Calculated properties

Compound & Space group & Case & Functional & Remark & Result & experimental value \\
\hline
CsNbS$_{3}$ & Pm$\bar{3}$m, No. 221 & - & DFT (PBEsol) & - & density of states within about 0.2 eV of the Fermi level 0.397 states/eV per atom & - \\
Ge$_{2}$Al$_{2}$Te$_{5}$ & P$\bar{3}$m1, No. 164 & ε$_{biax}$ = -1.2% in the (0001) plane & rev-vdW-DF2 & - & energy relative to the unstrained cell 2.424 meV/atom; mean in-plane stress, positive in tension -1.186 GPa & - \\
Ga$_{7}$AlP$_{3}$As$_{5}$ & Cm, No. 8 & +1.6% (001) biaxial strain, out-of-plane dimension fixed & DFT (PBEsol) & - & energy relative to the unstrained cell 5.365 meV/atom; mean in-plane stress, positive in tension 2.696 GPa & - \\
Hf$_{2}$ZrTiO$_{8}$ & I$\bar{4}$, No. 82 & ε$_{biax}$ = -1.2% in the (100) plane & DFT (PBEsol) & - & energy relative to the unstrained cell 3.526 meV/atom; mean in-plane stress, positive in tension -4.838 GPa & - \\
HfTiO$_{4}$ & C2/m, No. 12 & applied [010]–[001] shear of +2.25% & DFT (PBE) & doubtful: the cells may differ in a second way, such as a distortion that only some of them made, so their differences needn't come from the stated change & mean distance to the nearest neighbour 1.958 Å; shortest distance from Ti to its first shell of neighbours 1.889 Å; longest distance from Ti to its first shell of neighbours 2.179 Å & - \\
HfSiO$_{4}$ & Fmmm, No. 69 & -2.4% [010] uniaxial strain, lateral dimensions fixed & DFT (r2SCAN) & - & hole mass (harmonic mean over directions) 1.793 m_e; energy relative to the unstrained cell 5.815 meV/atom; uniaxial stress, positive in tension -3.051 GPa & - \\
YAlO$_{3}$ & R$\bar{3}$c, No. 167 & - & DFT (r2SCAN) & doubtful: it includes the strain energy of another functional's geometry & formation energy -3.68 eV/atom & YAlO3 (perovskite, Pnma): formation enthalpy = -1813.4 kJ/mol (298 K) \\
CoNiSi2 & Pmc21 & -1.6% biaxial strain in the (001) plane & DFT (PBEsol) & - & longest distance from Ni to its first shell of neighbours 2.719 Å; strain normal to the (001) plane 1.583 % & - \\
Mg$_{3}$ZnO$_{4}$ & R$\bar{3}$m, No. 166 & +1% [11$\bar{2}$0] uniaxial strain & PBE+D3(BJ) & - & energy relative to the unstrained cell 0.743 meV/atom; uniaxial stress, positive in tension 2.731 GPa & - \\
Ca2ZrPbO6 & P4/mmm & - & SevenNet-l3i5 (machine-learned potential) & - & volume 14.8 Å³/atom & - \\
AuCuSn$_{2}$ & P$\bar{3}$m1, No. 164 & ε$_{biax}$ = -2.4% in the (10$\bar{1}$0) plane & DFT (PBE) & - & volume 21.1 Å³/atom & - \\
wurtzite SiC & - & - & GFN1-xTB (tight binding) & - & shear modulus (Hill average) 132.9 GPa; Young's modulus (Hill average) 327.2 GPa; energy relative to the R-3m structure -157.2 meV/atom; Poisson's ratio (Hill average) 0.231; Vickers hardness (empirical estimate) 20.07 GPa & SiC (phase not stated): shear modulus = 165 GPa, Vickers hardness = 25 GPa (ceramic, hot-pressed); SiC (α (6H), P63mc): Young's modulus = 450 GPa; SiC (α, P63mc): Poisson's ratio = 0.14 \\